{"compound": "PbU2S5", "space_group": "P21/c", "method": "r²SCAN", "electron occupation of the 3p subshell per sulfur atom": 4.5, "normalized first moment of the occupied S 3p projected density of states about the VBM [eV]": -3.01}
{"compound": "AlWZr", "space_group": "No. 166", "method": "r²SCAN", "electron occupation of the 4d subshell per zirconium atom": 3.0, "mean energy of the filled zirconium 4d states measured from the Fermi level [eV]": -1.76, "electron occupation of the 5d subshell per tungsten atom": 5.0, "mean energy of the filled tungsten 5d states measured from the Fermi level [eV]": -2.26, "electron occupation of the 3p subshell per aluminum atom": 2.4, "mean energy of the filled aluminum 3p states measured from the Fermi level [eV]": -3.17}
{"compound": "C16H10N4O2", "space_group": "No. 2", "method": "r2SCAN+rVV10", "electron occupation of the 2p subshell per nitrogen atom": 3.2, "normalized first moment of the occupied N 2p projected density of states about the VBM [eV]": -4.85}
{"compound": "Cl12Mn5V", "space_group": "No. 12", "method": "r2SCAN+U+rVV10", "electron occupation of the 3d subshell per manganese atom": 5.2, "normalized first moment of the occupied Mn 3d projected density of states about the VBM [eV]": -3.83, "electron occupation of the 3d subshell per vanadium atom": 3.6, "normalized first moment of the occupied V 3d projected density of states about the VBM [eV]": -0.78, "electron occupation of the 3p subshell per chlorine atom": 5.6, "normalized first moment of the occupied Cl 3p projected density of states about the VBM [eV]": -3.68}